Calculations on MgCdGeSe4 (Pnma) with r2SCAN yield an average volume per atom of 25 Å^3/atom.

With PBEsol, we obtain for TiAu2Cd (Fm-3m, #225) a calculated band gap of 0.0 eV.

Calculations on TbTaOs2 (Fm-3m, #225) with r2SCAN (remark: 4f moments left out) yield a net magnetic moment μ of 0.0 Bohr magnetons per atom.

Calculations on Ag3AuBr4 (P-42m) with r2SCAN yield a CBM effective mass of 0.25 m_0.

Calculations on cubic strontium fluoride (Fm-3m, #225) with r2SCAN yield a net magnetic moment μ of 0.0 Bohr magnetons per atom.

With r2SCAN+rVV10, we obtain for CsSn2Br5 (I4/mcm) a theoretical density of 4.73 g cm⁻³, an energy above the lowest-energy combination of other phases of -21 meV per atom and a cohesive energy of the solid of 3.07 eV per atom.

With r2SCAN, we obtain for Zr4Sb3 (I-43d, #220) an average volume per atom of 23 Å^3/atom.

With r2SCAN, we obtain for La2PdSn4 (Amm2, #38) a lowest principal value of ρe-ph at 300 K from the r2SCAN functional of 36.07 micro-ohm cm.

Calculations on Nb3N5 (Cmcm, #63) with HSE06 yield a calculated smallest valence-to-conduction band separation at the same k-point of 1.97 eV.

Calculations on CaBiI (Cmcm, #63) with r2SCAN, for the best-conducting or the mean polarisation yield a lowest plasmon energy ħω_p (highest-conductivity or averaged polarization) of 2.43 eV.

With HSE06, we obtain for Ca4NF5 (Immm, #71) a calculated band gap of 3.6 eV.

Calculations on CeTh2O4S2 (I4/mmm, #139) with r2SCAN yield a calculated band gap of 0.7 eV.